{"formula": "BaSe3", "sg": "P-42_1m, tetragonal", "case": "+1.5% uniaxial strain along [100]", "xc": "PET-OMat-S (machine-learned potential)", "E(ε) − E(0) [meV per atom]": 0.495, "uniaxial stress (tension positive) [GPa]": 0.355}
{"formula": "BiCl6Cs2In", "sg": "P4/mmm, tetragonal", "case": "+1.5% shear strain between [110] and [001]", "xc": "GGA-PBEsol", "E(ε) − E(0) [meV per atom]": 0.001, "τ [GPa]": 0.049}
{"formula": "La2WO6", "sg": "I-42m", "case": "-1% biaxial strain in the (001) plane", "xc": "CHGNet 0.3.0 (machine-learned potential)", "E(ε) − E(0) [meV per atom]": 1.163, "⟨σ∥⟩ (tension positive) [GPa]": -1.005}
{"formula": "MoW3", "sg": "R-3m, rhombohedral", "case": "+1% biaxial strain in the (0001) plane", "xc": "MACE-MPA-0 (machine-learned potential)", "E(ε) − E(0) [meV per atom]": 4.976, "⟨σ∥⟩ (tension positive) [GPa]": 4.916}
{"formula": "BiCl2PrTe2", "sg": "P4mm, tetragonal", "case": "+1% uniaxial strain along [110]", "xc": "MACE-MPA-0+D3(BJ) (machine-learned potential)", "E(ε) − E(0) [meV per atom]": 0.792, "uniaxial stress (tension positive) [GPa]": 0.898}
{"formula": "zinc-blende GeSi", "case": "-0.75% biaxial strain in the (001) plane", "xc": "GFN1-xTB (tight binding)", "E(ε) − E(0) [meV per atom]": 0.968, "⟨σ∥⟩ (tension positive) [GPa]": -0.896}
{"formula": "BiSbTe3", "sg": "R3m, rhombohedral", "case": "+0.75% uniaxial strain along [1-100]", "xc": "PBE+D3(BJ)", "E(ε) − E(0) [meV per atom]": 0.282, "uniaxial stress (tension positive) [GPa]": 0.370}
{"formula": "AgCuO", "sg": "Cmme, orthorhombic", "case": "+1% uniaxial strain along [001]", "xc": "GGA-PBEsol", "E(ε) − E(0) [meV per atom]": -0.007, "uniaxial stress (tension positive) [GPa]": 0.079}